{"formula": "InGaP2", "sg": "P4/mmm", "xc": "BEEF-vdW", "average volume per atom [Å³ per atom]": 19.6}
{"formula": "FeNbGe2", "sg": "P4/nmm", "xc": "DFT-r2SCAN", "average volume per atom [Å³ per atom]": 15.3}